First-principles data

crystal  symmetry  method  remark  E<sub>form</sub> [eV/atom]
B<sub>6</sub>AlPSb<sub>6</sub>  Imm2  SevenNet-0 (machine-learned potential)  -  0.24
Hf<sub>5</sub>Al  P-62m  GGA-PBEsol  -  -0.12
Au3VTe4  P-42m  rSCAN  doubtful: it includes the strain energy of another functional's geometry  -0.10
MgBeSe<sub>2</sub>  I-42d  r²SCAN  -  -1.16
Ba<sub>2</sub>Y<sub>2</sub>Sn<sub>2</sub>O  I4/mmm  GGA-PBEsol  -  -1.47
Ti<sub>3</sub>Nb<sub>2</sub>Mo<sub>2</sub>  C2/m  HSE  -  -0.03
Sc<sub>3</sub>CoAl<sub>3</sub>Ge<sub>2</sub>  P-62m  PET-OMat-S (machine-learned potential)  -  -0.75
Mg<sub>5</sub>MnS<sub>6</sub>  C2/m  r²SCAN  -  -1.58
Li<sub>5</sub>AgCu  Imm2  GGA-PBEsol  -  -0.04
Pt<sub>6</sub>Al  R-3  MS-PBEl  doubtful: it includes the strain energy of another functional's geometry  -0.24
Ca<sub>2</sub>LuWO<sub>6</sub>  C2/m  r²SCAN  -  -3.09
SbOI<sub>3</sub>  C2/m  MACE-MPA-0 (machine-learned potential)  doubtful: it includes the strain energy of another functional's geometry  -0.41
TaNbReS<sub>6</sub>  Cm  LDA  -  -1.08
Sc<sub>4</sub>NbP<sub>5</sub>  Immm  r²SCAN-L  doubtful: it includes the strain energy of another functional's geometry  -1.45
NbSn2PtTe8  P3m1  vdW-DF2  doubtful: it includes the strain energy of another functional's geometry  -0.05
In2Ga3Al3P8  P3m1  GGA-PBEsol  -  -0.39